Simulation summary

We ran DD-PBE0 on HSE06 geometries on Ca on Zr's site next to Cl on O's site in monoclinic ZrO2 (space group P21/c) (charge -2, spin 1/2, on the O site with 3 Zr at a mean 2.09 Å, about C1 symmetry, nucleus: Zr with 7 O at 2.06 to 2.29 Å, 5.56 Å from the atom with the most spin) (remark: not checked against measurements) and found that its CQ(⁹¹Zr) is -25.7 MHz.